Task: estimate the r2SCAN result for an O atom (bonded to 1 In, 1 Ga and 1 Zn; 3.14 Å from the defect) at interstitial H (charge -1; as H on metal; nearest metals Zn at 1.7 Å, In at 2.2 Å, In at 2.2 Å, Ga at 2.9 Å and In at 3.3 Å) in amorphous InGaZnO4 of low density (4.75 g/cm³) (remark: such values missed their lab check; a learned potential made the glass; usually not the lowest form at this charge; includes a lasting rearrangement of the glass).
Answer: quadrupole coupling C_Q of ¹⁷O 4.39 MHz and field-gradient asymmetry η 0.35